NaCl-type CsH was studied in r2SCAN and r2SCAN+rVV10, where its static dielectric constant equals 8.1.
Within r2SCAN with spin–orbit coupling, conduction-band electrons in Cs3ZnH5 (I4/mcm, tetragonal) is found to have a Seebeck coefficient at 300 K (doping 1e+18 per cm³) of -572 μV/K, a Seebeck coefficient at 300 K (doping 1e+19 per cm³) of -375 μV/K, a Seebeck coefficient at 300 K (doping 1e+20 per cm³) of -187 μV/K and a Seebeck coefficient at 300 K (doping 1e+21 per cm³) of -51 μV/K.
SrYO(BO3) (Pnma, orthorhombic) was studied in r²SCAN, where its rms displacement at 298 K (Sr, a) equals 0.075 Å, its rms displacement at 298 K (Sr, b) equals 0.082 Å, its rms displacement at 298 K (Sr, c) equals 0.079 Å, its rms displacement at 298 K (Y, a) equals 0.069 Å, its rms displacement at 298 K (Y, b) equals 0.069 Å and its rms displacement at 298 K (Y, c) equals 0.077 Å.
Within r²SCAN, K2Cu3US5 (Cmcm, orthorhombic) is found to have a mean on site force constant (K) of 30 N/m, a mean on site force constant (Cu) of 61 N/m, a mean on site force constant (U) of 231 N/m and a mean on site force constant (S) of 107 N/m.
Sr2LuNbO6 double perovskite was studied in HSE06, where its electronic permittivity equals 4.06, its refractive index equals 2.01, its birefringence equals 0.008, its reflectance below the gap equals 0.113 and its electronic polarisability equals 16.6 Å³ per formula unit.
Within r2SCAN+U and HSE06, Ti2VO3(PO4) (P1) is found to have a largest longitudinal e of 1.40 C/m², a largest longitudinal d of 8.6 pC/N, a largest shear d of 12.3 pC/N, a size of hydrostatic d of 3.7 pC/N, a largest longitudinal g of 74.9 mV m/N and a largest thickness coupling k2 of 7.3 %.
Li3P7 (P2_12_12_1, orthorhombic) was studied in r²SCAN (remark: without LO-TO splitting), where its highest zone-center phonon equals 484 cm⁻¹.
Sr2HoSbO6 (P21/c) (at 300 K) was studied in r²SCAN, where its frequency below which heat is carried in 100 nm grains (50%) equals 71 cm-1 and its frequency below which heat is carried in 100 nm grains (90%) equals 212 cm-1.
shandite Rh3Tl2S2 was studied in r²SCAN, where its plasma energy equals 3.0 eV, its root mean square Fermi speed equals 0.32 ×10⁶ m/s, its states of both spins at Fermi level equals 0.62 per eV per atom, its electron phonon coupling lambda equals 0.68, its transport electron phonon coupling equals 0.71 and its phonon energy below which half of the transport coupling lies equals 10 meV.
Holes in the valence band of Li3AsO4 (Pmn2_1, orthorhombic) was studied in HSE06 with spin–orbit coupling, where its Seebeck coefficient at 600 K (doping 1e+18 per cm³) equals 833 μV/K, its Seebeck coefficient at 600 K (doping 1e+19 per cm³) equals 634 μV/K, its Seebeck coefficient at 600 K (doping 1e+20 per cm³) equals 437 μV/K and its Seebeck coefficient at 600 K (doping 1e+21 per cm³) equals 248 μV/K.
CaCoIrSi2 (I-4m2, tetragonal) was studied in PBEsol with spin–orbit coupling, where its plasma energy equals 4.1 eV, its root mean square Fermi speed equals 0.55 ×10⁶ m/s, its coupling weighted logarithmic mean phonon energy equals 24 meV, its coupling weighted root mean square phonon energy equals 30 meV, its lambda times mean square phonon energy equals 180 meV² and its phonon energy below which half of lambda lies equals 24 meV.
CsYbCoS3 (Cmcm) (at 300 K) was studied in r2SCAN+rVV10, where its frequency below which heat is carried in 100 nm grains (50%) equals 57 cm-1 and its frequency below which heat is carried in 100 nm grains (90%) equals 113 cm-1.